Calculated properties

α-cristobalite BeF2 (P41212) by r2SCAN → ∂Eg/∂p 337 meV/GPa
Ca2TaWN5 (Cmc21) by r2SCAN → ∂Eg/∂p -214 meV/GPa, calculated slope of Eg versus the natural logarithm of volume 11.2 eV, calculated change in the smallest direct energy gap per unit volumetric strain 11.8 eV, bulk modulus 52.2 GPa